crystal & space group & system & method & remark & result \\
\hline
tetragonal MnAg$_{3}$Se$_{4}$ & #121 & $\mathrm{Fe_{Mn}}$ center, 1 in every 4 substituted & PBEsol & - & substitution energy 0.40 eV \\
cubic Mg$_{6}$MnO$_{8}$ & #225 & - & r2SCAN & - & formation energy -2.82 eV/atom \\
AlB2-type ZrB2 & P6/mmm & Sb substituting for Zr, 4.17% Sb & HSE06 & - & density of states within about 0.4 eV of the Fermi level 0.101 states/eV per atom \\
tetragonal Ba$_{2}$SbTe$_{5}$ & #107 & - & optB88-vdW & - & density of states within about 0.4 eV of the Fermi level 0.261 states/eV per atom \\
MgPb2S2Se & P3m1 & (11-20) surface, 10.1 Å film & r2SCAN+rVV10 & - & ionization potential 4.80 eV \\
tetragonal Pu$_{2}$Pd$_{2}$In(100) slab & #127 & slab thickness = 3.7 Å & LDA & not the ground state & density of states within about 0.2 eV of the Fermi level 4.759 states/eV per atom; spin polarisation near the Fermi level 87.93 %; largest spin moment on one atom 5.001 μB \\
rhombohedral GeSi$_{8}$C & #160 & - & HSE06 & - & density of states within about 0.4 eV of the Fermi level 0.029 states/eV per atom \\
monoclinic Y$_{2}$AuP$_{2}$O(110) slab & #12 & slab thickness = 3.8 Å & HSE06 & - & ionization potential 5.72 eV \\
orthorhombic Sr$_{4}$Pd$_{8}$BiSb$_{3}$ & #42 & - & PET-OMat-S (machine-learned potential) & - & transverse speed of sound in a polycrystal 1.506 km/s; elastic Debye temperature 173.4 K \\
tetragonal Nb$_{5}$WMo$_{4}$ & #123 & - & rev-vdW-DF2 & doubtful: it includes the strain energy of another functional's geometry & formation energy -0.11 eV/atom \\
monoclinic Cs$_{3}$Na$_{5}$Te$_{8}$ & #8 & - & evGW0@PBEsol & doubtful: the cells may differ in a second way, such as a distortion that only some of them made, so their differences needn't come from the stated change & computed band gap 1.47 eV \\
orthorhombic Ti$_{2}$Pt$_{3}$(010) slab & #63 & slab thickness = 9.5 Å & HSE06 & doubtful: it includes the strain energy of another functional's geometry & surface energy 1.72 J/m2 \\
tetragonal CsK$_{2}$AsO$_{4}$(100) slab & #121 & slab thickness = 12.7 Å & HSE03 & - & ionization potential 5.93 eV \\
wurtzite GaP & P63mc & Pd substituting for Ga, 1 in 18 & HSE06 & doubtful & net spin moment of the cell 0.250 μB; largest spin moment on one atom 0.067 μB \\
rhombohedral K$_{3}$Ag$_{3}$As$_{2}$ & #166 & $\mathrm{Ge_{As}}$ center, 1 in every 8 substituted & LAK & - & net spin moment of the cell 1 μB; largest spin moment on one atom 0.229 μB \\
orthorhombic Ga$_{2}$AlN$_{2}$P(100) slab & #44 & slab thickness = 5.1 Å & GAM & - & electron affinity 3.90 eV \\
tetragonal ScPt$_{5}$Sb & #123 & - & vdW-DF3-opt1 & - & volume 17.2 Å³/atom \\
tetragonal Au$_{2}$In$_{2}$BiSb & #115 & - & vdW-DF3-opt2 & - & density of states within about 0.4 eV of the Fermi level 0.409 states/eV per atom \\
MgBe2Zn2S5 & R3m & Ga substituting for Zn (site 2 of 2), 1 in 6 & r2SCAN & - & substitution energy 2.07 eV \\
GaAl5As3Sb3 & Pm & Ti substituting for Al (site 2 of 5), 1 in 20 & PBEsol & doubtful & computed widest gap near the Fermi level 0.395 eV \\
trigonal Cs$_{2}$SrMnBr$_{6}$(10-10) slab & #164 & slab thickness = 20.0 Å & r2SCAN+rVV10 & - & largest spin moment on one atom 4.607 μB \\
trigonal SrBiAsS$_{6}$ & #149 & - & PET-OMAD-S (machine-learned potential) & - & volume 25.2 Å³/atom \\
triclinic K$_{2}$MgH$_{4}$Cr$_{2}$O$_{10}$ & #2 & $\mathrm{Se_{O}}$ center (site 2 of 5), 1 in every 20 substituted & HSE06 & - & lattice constant a 5.843 Å; lattice constant b 6.680 Å; lattice constant c 7.772 Å; mean distance from the doped site to its nearest neighbour 2.201 Å; change in volume per atom 6.612 % \\
cubic LaNiBi(110) slab & #216 & slab thickness = 11.7 Å & HSEsol & - & computed band gap 0.41 eV \\